DFT results

DFT-LDA predicts that Mg2Sc3TiC2Sn2 in Fmmm (remark: doubtful: it includes the strain energy of another functional's geometry) has a formation energy of -0.57 eV atom⁻¹.
revTPSS gives Mo<sub>2</sub>Zr<sub>3</sub>TiC<sub>3</sub> in #156 (remark: doubtful: it includes the strain energy of another functional's geometry) a formation energy of -0.50 eV atom⁻¹.